r2SCAN+rVV10 predicts that Mg-doped antipolar orthorhombic Pbca Hf0.5Zr0.5O2 with 3.12% Mg on the cation sites and 1.56% charge-compensating O vacancies on the O sites (clamped to the polar phase's (111) plane at -2% biaxial strain, in its own lowest orientation, one quasi-random Zr16Hf15MgO63 cell) (remark: not checked against measurements) has a shortest edge of the pseudocubic cell of 4.985 Å, a middle edge of the pseudocubic cell of 5.044 Å and a longest edge of the pseudocubic cell of 5.200 Å.